First-principles data

We ran HSE06 on the fluorine interstitial adjacent to phosphorus on the silicon site in alpha-quartz SiO₂ (#154) (remark: F_i can rearrange into a lower defect) and found that its E_bind ((P_Si–Fᵢ)[+] from P_Si[+] + Fᵢ[0], positive means attraction) is 0.03 eV. We ran r²SCAN on a (001)-oriented Ba₂SrO₃ surface (#71) (Ba-terminated, with O beneath, from the bulk band edges) and found that its ionization energy is 2.97 eV. When a (010)-oriented Al₇BN₈ surface (#8) (N-terminated, with Al₄N₂ beneath, from the bulk band edges) is calculated with r²SCAN, the CBM depth below vacuum is 1.30 eV. We ran r²SCAN on the dilute limit of Si doping in ordered Hf₀.₁₂₅Ti₀.₈₇₅N (#225) (remark: it replaces Hf) and found that its ΔH_soln (at solute saturation) is 2.11 eV and its solute relaxation volume is -7.3 Å³ per solute atom.